Calculated properties

- OH-capped Si(111) with 5.2 OH per nm² swapped for F (one OH on every top Si before exchange), reaction OH(surface) + 1/2 F2(g) → F(surface) + 1/2 O2(g) + 1/2 H2(g), 1.15 nm² slab cell: RPBE//r²SCAN+rVV10 (remark: r2SCAN+rVV10 missed its lab check on metals) mean reaction energy (from zero up to this coverage) -0.71 eV
- mixed Cl/F-terminated Ge(100)-(2×1), made from the one-Cl-per-dimer-atom surface by replacing 4.7 Cl per nm² with F, reaction Cl(surface) + HF(g) → F(surface) + HCl(g), 1.28 nm² slab cell: r²SCAN+rVV10 (remark: this method missed its lab check on metals) mean reaction energy (from zero up to this coverage) 0.34 eV, mean reaction energy (from 3.1 per nm² up to this coverage) 0.34 eV
- clean Pd(100) surface after uptake of 6.6 Cl atoms/nm², reaction 1/2 Cl2(g) → Cl(surface), 1.21 nm² slab cell: RPBE//r²SCAN+rVV10 (remark: r2SCAN+rVV10 missed its lab check; its electronic state is in doubt; r2SCAN+rVV10's magnetism here may be an artefact) mean reaction energy (from zero up to this coverage) -1.19 eV, mean reaction energy (from 3.3 per nm² up to this coverage) -0.88 eV
- initially bare 4H-SiC(11-20) after adsorption of 1.9 I per nm², reaction HI(g) → I(surface) + 1/2 H2(g), 1.07 nm² slab cell: HSE06//r²SCAN+rVV10 (remark: r2SCAN+rVV10 missed its lab check on metals) mean reaction energy (from zero up to this coverage) -1.21 eV
- initially bare a-Al2O3 with 2.7 HBr adsorbed per nm², reaction HBr(g) → HBr(surface, split or whole), 1.11 nm² slab cell: HSE06//r²SCAN+rVV10 (remark: not checked against measurements; a rebuilt layer, which a real surface needn't reach; one patch of a glass that a learned potential made) mean reaction energy (from zero up to this coverage) -1.76 eV, mean reaction energy (from 0.9 per nm² up to this coverage) -1.48 eV
- clean Au(100) surface after uptake of 11.9 Cl atoms/nm², reaction Cl(g) → Cl(surface), 1.34 nm² slab cell: rev-vdW-DF2//r²SCAN+rVV10 (remark: r2SCAN+rVV10 missed its lab check; a rebuilt layer, which a real surface needn't reach) mean reaction energy (from zero up to this coverage) -2.26 eV
- clean Ag(100) surface after uptake of 24.1 O atoms/nm², reaction 1/2 O2(g) → O(surface), 1.33 nm² slab cell: RPBE//r²SCAN+rVV10 (remark: r2SCAN+rVV10 missed its lab check; a rebuilt layer, which a real surface needn't reach; the slab may be too thin) mean reaction energy (from zero up to this coverage) -0.03 eV, mean reaction energy (from 18.1 per nm² up to this coverage) -0.06 eV
- β-Si3N4(10-10) (4.5 NH2/nm², 4.5 NH/nm²) after F substitution of 1.5 NH2/nm², reaction NH2(surface) + HF(g) → F(surface) + NH3(g), 1.32 nm² slab cell: r²SCAN+rVV10 (remark: not checked against measurements) mean reaction energy (from zero up to this coverage) -1.15 eV, mean reaction energy (from 0.8 per nm² up to this coverage) -1.14 eV